trigonal TaPt2SSe5 (space group P3m1), +0.8% equibiaxial strain in (0001) by r2SCAN+D3(BJ) (remark: without LO-TO splitting) => highest Γ-point phonon frequency 324 cm^-1
ScBiS3 (space group R3c), +0.8% uniaxial strain along [1-100] by GGA-PBEsol (remark: without LO-TO splitting) => highest Γ-point phonon frequency 336 cm^-1
monoclinic HgPbZn3S3Te2 (space group Cm) by MACE-MPA-0+D3(BJ) (machine-learned potential) (remark: without LO-TO splitting) => highest Γ-point phonon frequency 306 cm^-1
ZnSiN2 (space group I-42d), +3% biaxial strain in the (110) plane by r²SCAN (remark: without LO-TO splitting) => highest Γ-point phonon frequency 853 cm^-1
cubic Zr4PdPt3Ge4 (space group P-43m) by PET-MAD-S 1.6 (machine-learned potential) (remark: without LO-TO splitting) => highest Γ-point phonon frequency 227 cm^-1
hexagonal CaCo3SnGe (space group P-6m2) by PET-OMat-S (machine-learned potential) (remark: without LO-TO splitting) => highest Γ-point phonon frequency 298 cm^-1
hexagonal YSi2 (space group P6/mmm), +1.6% uniaxial deformation along [0001] by optB88-vdW (remark: without LO-TO splitting) => highest Γ-point phonon frequency 384 cm^-1
Nb4W (space group I4/m), +1.5% biaxial strain in the (001) plane, other dimensions held by r²SCAN (remark: without LO-TO splitting) => highest Γ-point phonon frequency 208 cm^-1
tetragonal ScAg2Ga2 (space group I4/mmm), in the YAg2Ga2 lattice by HSE (remark: without LO-TO splitting) => highest Γ-point phonon frequency 262 cm^-1
Pd3Zn (space group Pm-3m), -0.75% biaxial strain in the (001) plane by PET-OMAD-S (machine-learned potential) (remark: without LO-TO splitting) => highest Γ-point phonon frequency 230 cm^-1
trigonal TiSi4C5 (space group P3m1) by r2SCAN+D3(BJ) (remark: without LO-TO splitting) => highest Γ-point phonon frequency 910 cm^-1
tetragonal ZnHg4Se2Te3 (space group I-4m2) by r²SCAN (remark: without LO-TO splitting) => highest Γ-point phonon frequency 177 cm^-1
HgZn3S2Se2 (space group Pm) by MACE-MPA-0 (machine-learned potential) (remark: without LO-TO splitting) => highest Γ-point phonon frequency 291 cm^-1
wolframite-type ScTaO4, +2% uniaxial deformation along [100] by GGA-PBEsol (remark: without LO-TO splitting) => highest Γ-point phonon frequency 808 cm^-1
ilmenite-type CaPbO3 by SevenNet-0 (machine-learned potential) (remark: without LO-TO splitting) => highest Γ-point phonon frequency 509 cm^-1
Mn2CoGe (space group F-43m), -3% biaxial strain in the (001) plane by HSE (remark: doubtful: the run may have ended in a false, metastable or unconverged electronic or spin state; without LO-TO splitting) => highest Γ-point phonon frequency 279 cm^-1
B11 TiCu, -2.4% equibiaxial strain in (100) by GGA-PBEsol (remark: without LO-TO splitting) => highest Γ-point phonon frequency 320 cm^-1
trigonal TiWSSe3 (space group P3m1) by GFN1-xTB (tight binding) (remark: doubtful: it relaxed to a cell whose proportions differ from the given one's by over 8%; without LO-TO splitting) => highest Γ-point phonon frequency 358 cm^-1
rhombohedral PtCuAl4 (space group R-3m) by MACE-MPA-0 (machine-learned potential) (remark: without LO-TO splitting) => highest Γ-point phonon frequency 285 cm^-1
trigonal HgGeS (space group P3m1) by optB86b-vdW (remark: without LO-TO splitting) => highest Γ-point phonon frequency 360 cm^-1
cubic RhNiCuGa (space group F-43m) by GGA-PBEsol (remark: without LO-TO splitting) => highest Γ-point phonon frequency 244 cm^-1
orthorhombic V3C2N (space group Immm) by MACE-MPA-0 (machine-learned potential) (remark: without LO-TO splitting) => highest Γ-point phonon frequency 672 cm^-1
trigonal HfMoC (space group P31m) by PET-OMat-S (machine-learned potential) (remark: without LO-TO splitting) => highest Γ-point phonon frequency 622 cm^-1
LuMoO4Br (space group P-1), +1.6% uniaxial strain along [001], other dimensions held by HSE (remark: without LO-TO splitting) => highest Γ-point phonon frequency 984 cm^-1
L12 TiCo3, -3.6% equibiaxial strain in (111) by r²SCAN (remark: doubtful; without LO-TO splitting) => highest Γ-point phonon frequency 342 cm^-1
monoclinic HfZrS3Te (space group Cm), -0.75% equibiaxial strain in (100) by rVV10 (remark: without LO-TO splitting) => highest Γ-point phonon frequency 300 cm^-1
orthorhombic WRu2Cu (space group Pmmm) by SOGGA11 (remark: without LO-TO splitting) => highest Γ-point phonon frequency 217 cm^-1
rhombohedral Al7P2As3Sb2 (space group R3m), -3% equibiaxial strain in (10-10) by r²SCAN (remark: without LO-TO splitting) => highest Γ-point phonon frequency 473 cm^-1
tetragonal FeCuN (space group P4/nmm), at 12 GPa by r²SCAN (remark: without LO-TO splitting) => highest Γ-point phonon frequency 565 cm^-1
tetragonal FePb2 (space group P4_2/mnm) by SevenNet-0 (machine-learned potential) (remark: not the ground state; without LO-TO splitting) => highest Γ-point phonon frequency 208 cm^-1
MgLu2TiO6 (space group R-3) by PET-OMAD-S (machine-learned potential) (remark: without LO-TO splitting) => highest Γ-point phonon frequency 651 cm^-1
orthorhombic TaW5 (space group Cmmm) by SevenNet-l3i5 (machine-learned potential) (remark: without LO-TO splitting) => highest Γ-point phonon frequency 193 cm^-1